Calculated properties

We ran LDA on Hf incorporated on the Mg sublattice in orthorhombic MgSiN2 (on 1 of 8 sublattice sites) (remark: doubtful: the moment doesn't fit the electron count, so bands are partly filled on this k-mesh) and found that its M_tot per cell is 1.846 Bohr magnetons and its largest atomic spin magnetic moment is 0.842 Bohr magnetons.

We ran r2SCAN on Ca incorporated on the Mg sublattice in VMgO2 (space group I4_1/amd) (on 1 of 8 sublattice sites) and found that its M_tot per cell is 0.000 Bohr magnetons and its largest atomic spin magnetic moment is 2.324 Bohr magnetons.

When the neutral Sn vacancy in MnB2SnO6 (space group R-3) (40-atom host supercell) is calculated with r2SCAN, the M_tot per cell is 16 Bohr magnetons and the largest atomic spin magnetic moment is 3.857 Bohr magnetons.

We ran r2SCAN on In substituting for Ag in Mo6CoAg (space group Pm-3) (1 in 4) (remark: doubtful) and found that its M_tot per cell is 9.676 Bohr magnetons.

We ran r2SCAN on Pb incorporated on the Ga sublattice in chalcopyrite GaAgS2 (on 1 of 16 sublattice sites) and found that its M_tot per cell is 1 Bohr magnetons and its largest atomic spin magnetic moment is 0.139 Bohr magnetons.

We ran PBEsol on Ba incorporated on the La sublattice in LaNaC2O6 (space group Pmc2_1) (on 1 of 4 sublattice sites) and found that its M_tot per cell is 0.999 Bohr magnetons and its largest atomic spin magnetic moment is 0.091 Bohr magnetons.

We ran r2SCAN on P incorporated on the O sublattice (site 2 of 2) in CaSr5O6 (space group C2/m) (on 1 of 24 sublattice sites) and found that its M_tot per cell is 1 Bohr magnetons.

We ran PBEsol on F incorporated on the O sublattice (site 2 of 4) in CuSeO4 (space group P-1) (on 1 of 24 sublattice sites) (remark: doubtful: two programs disagree under PBEsol) and found that its M_tot per cell is 5 Bohr magnetons.